At the PET-OMat-S (machine-learned potential) level, BrI$_2$K$_2$Na (No. 71) shows a polycrystalline shear modulus in the Voigt-Reuss-Hill approximation of 6.14 GPa, a VRH-averaged elastic modulus E of 15.76 GPa, a max. Γ phonon freq. (computed cell) of 128.8 cm^-1, a Poisson's ratio from the Hill-averaged bulk and shear moduli of 0.283, a polycrystalline longitudinal sound velocity of 2.604 km/s and a polycrystalline shear wave velocity of 1.431 km/s.
According to MACE-MPA-0 (machine-learned potential), Pb2HgSeTe2 (P1) has a polycrystalline shear modulus in the Voigt-Reuss-Hill approximation of 11.70 GPa, a VRH-averaged elastic modulus E of 29.95 GPa, a Poisson's ratio from the Hill-averaged bulk and shear moduli of 0.280, a polycrystalline longitudinal sound velocity of 2.208 km/s, a polycrystalline shear wave velocity of 1.222 km/s and an elastic Debye temperature θ$_D$ of 125.7 K.